Computed values

Q: What does TASK give for cubic ScN?
A: The theoretical difference between the minimum direct gap and the fundamental gap with the TASK functional is 1.00 eV.

Q: What does HSE06 give for NaCaBi (Pnma)?
A: The theoretical minimum direct band gap is 0.82 eV.

Task: estimate the r2SCAN result for SrMn2P2 (P-3m1).
Answer: theoretical bandgap 0.18 eV

Q: What does r²SCAN+U give for Cs2NaCrCl6 (Fm-3m)?
A: The density is 3.34 g/cm^3 and the energy relative to competing phases is -12 meV per atom.